| Compound | System | Method | Remark | Transition level above valence band of orthorhombic Hf0.5Zr0.5O2 (0/-1) [eV] | Transition level above valence band of orthorhombic Hf0.5Zr0.5O2 (-1/-2) [eV] |
|---|---|---|---|---|---|
| O interstitial near the o-Hf0.5Zr0.5O2(100)/a-SiO2 interface | depth 0.5 Å in amorphous SiO2 measured from interface 2, bonds to 1 O and 1 Zr in the 0 charge state and to 1 Hf, 1 Si and 1 Zr in the -2 state | TASK | one site in one model; a metastable level in HSE06; the defect moves or rebonds away from this site; the same calculation in HSE06 missed its lab check | 1.12 | 0.99 |